Q: What does HSE give for CaLaY2Te4 (P2/m) (+1.6% uniaxial strain along [001])?
A: The density of states within about 0.2 eV of the Fermi level is 0.454 states/eV per atom.

Q: What does LAK give for TaAlF₅ (tantalum aluminum fluoride) (Immm, no. 71) (remark: doubtful: a missing or small moment may come from starting with too little spin, or none)?
A: The density of states within about 0.2 eV of the Fermi level is 0.995 states/eV per atom.

Q: What does PBEsol+U give for BaCeMn₂O₆ (barium cerium manganese oxide) (P4/mmm, no. 123)?
A: The density of states within about 0.2 eV of the Fermi level is 0.914 states/eV per atom, the spin polarisation near the Fermi level is 75.54 % and the largest spin moment on one atom is 2.856 μB.

Task: estimate the rMS-RPBEl result for Mn6FeGaN2 (Fm-3m).
Answer: density of states within about 0.2 eV of the Fermi level 0.819 states/eV per atom, spin polarisation near the Fermi level -19.23 % and largest spin moment on one atom 3.172 μB